Hf3ZrO8 in C2/m, -3% biaxial strain in the (001) plane, other dimensions held by LDA → energy difference ΔE with respect to the unstrained lattice 38.69 meV atom⁻¹, mean in-plane stress (negative in compression) -16.21 GPa
monoclinic TiMo₂NbO₈ in C2/m by PBEsol (remark: not the ground state; doubtful: it includes the strain energy of another functional's geometry) → heat of formation -2.4 eV per atom
Pd2NiPtGe4 in Pm by TPSS → electronic density of states near the Fermi level (within about 0.2 eV) 0.314 states/eV per atom
Al6SiGe in P-6m2, +3% uniaxial strain along [1-100], other dimensions held by LAK (remark: doubtful: the k-mesh, or the interpolation on it, may be too coarse) → electronic density of states near the Fermi level (within about 0.2 eV) 0.425 states/eV per atom
rhombohedral potassium yttrium tetrafluoride in R3̄m by PBE → effective mass of electrons 0.56 m0
SiC in P-6m2, +2% uniaxial strain along [1-100], other dimensions held by GFN1-xTB (tight binding) (remark: doubtful) → orientationally averaged effective hole mass (harmonic average) 1.777 m0; vs measured: unstrained SiC (α, P63mc): hole mass = 1 m_e (weighted average)
rhombohedral ordered Ge₀.₇Si₀.₃ in R3m by LDA → atomic volume 21 Å3/atom
InTe in P63/mmc, -3.6% biaxial strain in the (0001) plane, other dimensions held by PBE+D3(BJ) (remark: without LO-TO splitting) → highest Γ-point phonon frequency 216 1/cm
tetragonal Ba₂HfReO₆ in P4/mmm, sheared by +2.25% between the [110] and [001] axes by PET-OMat-S (machine-learned potential) → energy difference ΔE with respect to the unstrained lattice 1.682 meV atom⁻¹, τ 1.701 GPa
MgCdZnO3 in Cm, +3% shear strain between [010] and [001] by HSE03 → theoretical lowest direct bandgap 2.185 eV
zinc-blende Si₀.₅Sn₀.₅ by PBE → theoretical lowest direct bandgap 0.386 eV
Ag2InGaTe4 in Ama2 by PW91 → electronic density of states near the Fermi level (within about 0.4 eV) 0.204 states/eV per atom